DFT results

Calculations on an O atom (bonded to 3 In and 1 Zn at 2.01 to 2.34 Å) in amorphous InGaZnO_x (In/Ga/Zn molar ratio 3/1/2) (pristine structure from quench run 7) with HSE06 on r2SCAN geometries (remark: such values missed their lab check; a learned potential made the glass) yield a ¹⁷O quadrupolar coupling constant C_Q of 4.51 MHz.

Calculations on an O atom (bonded to 1 In, 1 Ga and 1 Zn; 4.00 Å from the defect) at interstitial H (charge -1; as a hydroxyl; nearest metals Zn at 2.6 Å, Ga at 2.6 Å, Ga at 2.7 Å, In at 3.3 Å and In at 3.3 Å) in amorphous InGaZnO_x (In/Ga/Zn molar ratio 1/3/2) with HSE06 on r2SCAN geometries (remark: such values missed their lab check; a learned potential made the glass; metals trap two of the electrons, and in HSE06 such forms are almost never as stable as charge +1) yield a ¹⁷O quadrupolar coupling constant C_Q of 4.88 MHz.

With r2SCAN meta-GGA, we obtain for an O atom (of a hydroxyl; neighbours Ga at 1.88 Å (which has 4 O), In at 2.24 Å (6 O), Zn at 2.25 Å (5 O); H at 1.001 Å; 1.0 Å from the defect) at interstitial H (charge +1; as a hydroxyl; nearest metals Ga at 2.3 Å, Ga at 2.7 Å, Zn at 2.7 Å, In at 2.8 Å and Zn at 3.0 Å) in amorphous InGaZnO4 generated with a cooling rate of 270 K/ps (remark: such values missed their lab check; a learned potential made the glass; the sign means little, as η is near 1) a ¹⁷O quadrupolar coupling constant C_Q of 4.70 MHz and a quadrupole asymmetry parameter η of 0.95.

With LAK on r2SCAN geometries, we obtain for an O atom (bonded to 2 In, 1 Ga and 2 Zn at 1.96 to 2.50 Å) in amorphous InGaZnO_x (In/Ga/Zn molar ratio 4/2/3) (pristine structure from quench run 6) (remark: such values missed their lab check; a learned potential made the glass) a ¹⁷O quadrupolar coupling constant C_Q of -2.40 MHz.

With r2SCAN with semicore states, we obtain for an O atom (bonded to 4 In at 2.13 to 2.37 Å) in amorphous In-Ga-Zn oxide (In:Ga:Zn = 4:1:1) (defect-free, quenched sample 2) (remark: such values missed their lab check; a learned potential made the glass) a ¹⁷O quadrupolar coupling constant C_Q of -2.57 MHz.

Calculations on an O atom (bonded to 1 Ga and 3 Zn at 1.86 to 2.22 Å) in amorphous Ga-Zn oxide (Ga:Zn = 1:5) (defect-free, quenched sample 2) with HSE06 on r2SCAN geometries (remark: such values missed their lab check; a learned potential made the glass) yield a ¹⁷O quadrupolar coupling constant C_Q of 3.60 MHz.

Calculations on an O atom (bonded to 2 In and 1 Zn at 1.98 to 2.16 Å) in amorphous In-Zn oxide (In:Zn = 1:1) (defect-free, quenched sample 2) with LAK on r2SCAN geometries (remark: such values missed their lab check; a learned potential made the glass) yield a ¹⁷O quadrupolar coupling constant C_Q of 3.55 MHz.

Calculations on an O atom (bonded to 2 Ga and 1 Zn; 3.31 Å from the defect) at an O vacancy holding one H (charge -1; as H on metal; the missing O was bonded to 2 Ga and 1 Zn; nearest metals Ga at 1.4 Å, Zn at 1.5 Å, Ga at 2.1 Å, Zn at 3.1 Å and Ga at 3.3 Å) in amorphous gallium-zinc oxide (2:1 Ga:Zn) with HSE06 on r2SCAN geometries (remark: such values missed their lab check; a learned potential made the glass; metals trap two of the electrons, and in HSE06 such forms are almost never as stable as charge +1) yield a ¹⁷O quadrupolar coupling constant C_Q of 4.38 MHz.

Calculations on an O atom (bonded to 1 In, 1 Ga and 1 Zn; 3.89 Å from the defect) at interstitial H (charge +1; as a hydroxyl; nearest metals Zn at 2.3 Å, Zn at 2.5 Å, In at 2.7 Å, Ga at 2.9 Å and Ga at 3.0 Å) in amorphous InGaZnO_x (In/Ga/Zn molar ratio 2/2/1) with LAK on r2SCAN geometries (remark: such values missed their lab check; a learned potential made the glass; includes a lasting rearrangement of the glass) yield a ¹⁷O quadrupolar coupling constant C_Q of 3.63 MHz.

With r2SCAN meta-GGA, we obtain for an O atom (bonded to 2 In, 1 Ga and 1 Zn at 1.88 to 2.40 Å) in amorphous InGaZnO_x (In/Ga/Zn molar ratio 2/1/1) (pristine structure from quench run 1) (remark: such values missed their lab check; a learned potential made the glass) a ¹⁷O quadrupolar coupling constant C_Q of 3.46 MHz and a quadrupole asymmetry parameter η of 0.68.

Calculations on an O atom (bonded to 1 In and 2 Ga; 1.79 Å from the defect) at interstitial H (charge +1; as a hydroxyl; nearest metals Ga at 2.3 Å, Zn at 2.5 Å, In at 2.5 Å, Ga at 2.6 Å and Zn at 2.9 Å) in amorphous InGaZnO_x (In/Ga/Zn molar ratio 2/1/2) with LAK on r2SCAN geometries (remark: such values missed their lab check; a learned potential made the glass) yield a ¹⁷O quadrupolar coupling constant C_Q of 4.05 MHz.

Calculations on an O atom (bonded to 2 In and 2 Zn; 2.93 Å from the defect) at an O vacancy (charge +2; the missing O was bonded to 4 In; nearest metals In at 2.1 Å, In at 2.2 Å, In at 2.4 Å, In at 2.8 Å and In at 3.6 Å) in amorphous In-Zn oxide (In:Zn = 5:1) with r2SCAN meta-GGA (remark: such values missed their lab check; a learned potential made the glass) yield a ¹⁷O quadrupolar coupling constant C_Q of -2.91 MHz and a quadrupole asymmetry parameter η of 0.58.

With HSE06 on r2SCAN geometries, we obtain for an O atom (bonded to 3 Ga at 1.83 to 1.95 Å) (the higher in coupling of 2 such) in amorphous-phase Ga2O3 (pristine structure from quench run 1) (remark: such values missed their lab check; a learned potential made the glass) a ¹⁷O quadrupolar coupling constant C_Q of 4.57 MHz.

With HSE06 on r2SCAN geometries, we obtain for an O atom (bonded to 2 In and 1 Ga; 3.81 Å from the defect) (the higher in coupling of 2 such) at an O vacancy holding two H (charge 0; as two H on metals; the missing O was bonded to 3 In; nearest metals In at 2.1 Å, In at 2.1 Å, In at 2.1 Å, Ga at 3.2 Å and Zn at 3.7 Å) in amorphous InGaZnO_x (In/Ga/Zn molar ratio 1/2/1) (remark: such values missed their lab check; a learned potential made the glass) a ¹⁷O quadrupolar coupling constant C_Q of 5.28 MHz.

With r2SCAN meta-GGA, we obtain for an O atom (bonded to 4 In; 3.89 Å from the defect) at interstitial H (charge -1; as H on metal; nearest metals Ga at 1.6 Å, In at 1.8 Å, Ga at 3.3 Å, In at 3.3 Å and In at 3.5 Å) in amorphous indium-gallium oxide (1:1 In:Ga) (remark: such values missed their lab check; a learned potential made the glass; usually not the lowest form at this charge; includes a lasting rearrangement of the glass) a ¹⁷O quadrupolar coupling constant C_Q of -2.92 MHz and a quadrupole asymmetry parameter η of 0.09.

Calculations on an O atom (bonded to 2 In and 1 Ga at 1.82 to 2.14 Å) in amorphous In-Ga oxide (In:Ga = 1:5) (defect-free, quenched sample 1) with r2SCAN with semicore states (remark: such values missed their lab check; a learned potential made the glass) yield a ¹⁷O quadrupolar coupling constant C_Q of 3.20 MHz.

With r2SCAN meta-GGA, we obtain for an O atom (bonded to 2 In and 2 Zn at 2.04 to 2.18 Å) in amorphous InGaZnO_x (In/Ga/Zn molar ratio 1/1/4) (pristine structure from quench run 1) (remark: such values missed their lab check; a learned potential made the glass; the sign means little, as η is near 1) a ¹⁷O quadrupolar coupling constant C_Q of -2.66 MHz and a quadrupole asymmetry parameter η of 0.99.

With HSE06 on r2SCAN geometries, we obtain for an O atom (bonded to 2 In and 2 Zn; 2.68 Å from the defect) at interstitial H (charge -1; as H on metal; nearest metals Zn at 1.6 Å, Zn at 1.8 Å, In at 2.2 Å, Zn at 2.6 Å and Zn at 3.4 Å) in amorphous indium-zinc oxide (1:3 In:Zn) (remark: such values missed their lab check; a learned potential made the glass; usually not the lowest form at this charge; includes a lasting rearrangement of the glass) a ¹⁷O quadrupolar coupling constant C_Q of 2.77 MHz.

With LAK on r2SCAN geometries, we obtain for an O atom (bonded to 3 Ga; 3.80 Å from the defect) at interstitial H (charge -1; as H on metal; nearest metals Ga at 1.7 Å, Ga at 2.0 Å, Ga at 2.2 Å, Ga at 2.7 Å and Ga at 2.9 Å) in amorphous gallium-zinc oxide (5:1 Ga:Zn) (remark: such values missed their lab check; a learned potential made the glass; usually not the lowest form at this charge) a ¹⁷O quadrupolar coupling constant C_Q of 5.29 MHz.

Calculations on an O atom (bonded to 3 In and 1 Zn at 2.00 to 2.19 Å) in amorphous In-Ga-Zn oxide (In:Ga:Zn = 5:1:3) (defect-free, quenched sample 1) with HSE06 on r2SCAN geometries (remark: such values missed their lab check; a learned potential made the glass) yield a ¹⁷O quadrupolar coupling constant C_Q of -0.99 MHz.

Calculations on an O atom (bonded to 1 In and 3 Zn; 3.92 Å from the defect) at interstitial H (charge +1; as a hydroxyl; nearest metals Zn at 2.5 Å, Zn at 2.5 Å, In at 2.7 Å, In at 2.9 Å and Zn at 3.1 Å) in amorphous indium-zinc oxide (1:2 In:Zn) with LAK on r2SCAN geometries (remark: such values missed their lab check; a learned potential made the glass; includes a lasting rearrangement of the glass) yield a ¹⁷O quadrupolar coupling constant C_Q of 1.39 MHz.

With r2SCAN meta-GGA, we obtain for an O atom (bonded to 3 In; to 4 In without the defect; 3.74 Å from the defect) at an O vacancy holding one H (charge -1; as H on metal; the missing O was bonded to 2 In and 2 Ga; nearest metals Ga at 2.0 Å, In at 2.1 Å, In at 2.2 Å, Ga at 2.2 Å and In at 3.5 Å) in amorphous InGaZnO_x (In/Ga/Zn molar ratio 3/2/1) (remark: such values missed their lab check; a learned potential made the glass; metals trap two of the electrons, and in HSE06 such forms are almost never as stable as charge +1) a ¹⁷O quadrupolar coupling constant C_Q of 4.59 MHz and a quadrupole asymmetry parameter η of 0.31.

With r2SCAN with semicore states, we obtain for an O atom (bonded to 2 In, 1 Ga and 1 Zn at 1.90 to 2.46 Å) in amorphous InGaZnO_x (In/Ga/Zn molar ratio 5/1/6) (pristine structure from quench run 4) (remark: such values missed their lab check; a learned potential made the glass) a ¹⁷O quadrupolar coupling constant C_Q of -2.62 MHz.

With HSE06 on r2SCAN geometries, we obtain for an O atom (bonded to 4 In; to 3 In without the defect; 2.84 Å from the defect) at interstitial H (charge -1; as H on metal; nearest metals In at 1.8 Å, In at 2.0 Å, Ga at 2.4 Å, In at 2.9 Å and In at 3.5 Å) in amorphous indium-gallium oxide (3:1 In:Ga) (remark: such values missed their lab check; a learned potential made the glass; usually not the lowest form at this charge; includes a lasting rearrangement of the glass; the sign means little, as η is near 1) a ¹⁷O quadrupolar coupling constant C_Q of -1.53 MHz.